Calculated properties

Mo2Te3Se in Pm was studied in r²SCAN+rVV10, where its volume equals 25 Å³ per atom.
B2 Hg1 O5 Sr1 in No. 2 (gap: HSE06, wavelength: 589, thickness: 500) was studied in r²SCAN with independent particles and HSE06's gap, where its spread of the onset of absorption between polarisations equals 0.58 eV, its absorption coefficient at 589 nm equals 0.00 per μm, its limiting solar efficiency of a film 500 nm thick equals 0.0 %, its electronic permittivity by independent particles equals 3.05 and its Abbe number equals 40.4.